Simulation summary

hexagonal La$_{2}$O$_{3}$, Zr replacing La (Zr$_{\mathrm{La}}$), spin-1/2 center with charge 0, near-Cs symmetry by DD-PBE0 on HSE06 geometries (remark: this charge is never the stable one) → net spin on all the La atoms 0.26 electrons, net spin on all the O atoms 0.42 electrons, net spin on all the Zr atoms 0.31 electrons